Simulation summary

monoclinic Nb1 Ta6 W2 (No. 12) by r2SCAN meta-GGA -> formation energy -0.04 eV/atom
trigonal O2 Se1 Tl6 (No. 157) by r2SCAN+rVV10 -> formation energy -0.56 eV/atom
triclinic Co1 Mn2 N4 Ru1 (No. 1) by r2SCAN meta-GGA -> formation energy -0.14 eV/atom
triclinic C$_{12}$H$_{11}$Cl$_2$N$_5$O$_2$ (No. 2) by r2SCAN+rVV10 -> formation energy -0.11 eV/atom
tetragonal Bi1 Ca4 O1 Sb1 (No. 107) by r2SCAN+rVV10 -> formation energy -1.82 eV/atom
rhombohedral Br6 Hg1 In2 Np1 (No. 146) by r2SCAN+U -> formation energy -1.09 eV/atom
Ba2La3Ti3NbO15 (P3c1) by r2SCAN meta-GGA -> formation energy -3.50 eV/atom
tetragonal Ge1 O4 U1 (No. 141) by r2SCAN+U -> formation energy -2.80 eV/atom